The (010) surface of Ba2YGaTe5 (Cmc21) (another cut) was studied in r2SCAN+rVV10, where its surface energy per unit area equals 0.51 J m-2. Within r²SCAN, the (10-1) surface of monoclinic LiYO2 (P21/c) is found to have a surface energy per unit area of 0.82 J m-2. Ga₃AlP₄ (I4̄2m) was studied in r²SCAN, where its formation energy equals -0.57 eV atom⁻¹. Ga₂AlN₃ (Cmc2₁) (window: 150 450) was studied in HSE06, where its dominant Raman peak position (HSE06, 150–450 cm⁻¹ window) equals 409 cm⁻¹, its HSE06 differential Raman cross section per unit volume of the most intense peak between 150 and 450 cm⁻¹ equals 5.6 10⁻⁹ per cm and steradian, its HSE06 Raman efficiency summed over all non-longitudinal modes between 150 and 450 cm⁻¹ equals 13.2 10⁻⁹ per cm and steradian, its Raman area ratio A_peak/A_total (strongest peak within 150–450 cm⁻¹ over full spectrum, HSE06) equals 4 % and its highest zone-centre vibrational wavenumber from HSE06, excluding the LO shift equals 724 cm⁻¹. Within strained cells' stresses (r2SCAN), Zn₅SeS₄ (I4̄m2) is found to have a longitudinal modulus used as AMSET input of 122 GPa. Within r2SCAN+U, CaV₄O₉ (P4/n) is found to have a mean free path at which the normalized cumulative κph reaches 0.5 at 300 K in r²SCAN+U BTE calculations of 45.3 nm, a 4-phonon to total scattering rate ratio τ_4ph⁻¹/τ_tot⁻¹ for heat-carrying modes (phonon BTE, r2SCAN+U, 300 K) of 5.7 % and a fraction of bulk lattice thermal conductivity retained at a grain size of 50 nm (300 K, r2SCAN+U) of 54 %. Within r2SCAN, from the optical spectrum, Ca₇LaN₃ (P3m1) is found to have a conduction-electron plasma energy of 2.37 eV. The (111) surface of CaGa2S4 (P21/c) was studied in r²SCAN (remark: perhaps lowered by a distortion), where its surface energy per unit area equals 0.57 J m-2.